{"formula": "Si(111), with one H on each top Si atom", "case": "etch step (*Si)SiF3 → *SiF + SiF2(g) (SiF2 leaving; once the site has reacted with 2 HF), 1.15 nm² cell", "xc": "rev-vdW-DF2//r2SCAN+rVV10", "remark": "r2SCAN+rVV10 missed its lab check on barriers", "activation barrier [eV]": 2.10, "reverse barrier (from the adsorbed products) [eV]": 0.70}
{"formula": "silylated alpha-cristobalite SiO2 (101) surface, 2.4 O-SiMe3 and 2.4 OH per square nanometer", "case": "etch step (*O)Si(CH3)3 + HCl(g) → *OH + SiCl(CH3)3(g) (HCl breaking the last Si-O back bond), 1.63 nm² supercell", "xc": "ωB97M-V//r2SCAN+rVV10 with a CCSD(T) cluster correction", "remark": "r2SCAN+rVV10 missed its lab check on barriers", "activation barrier (from the adsorbed state) [eV]": 1.89, "transition-state energy (relative to the separated reactants) [eV]": 1.45, "reverse barrier (from the adsorbed products) [eV]": 1.81}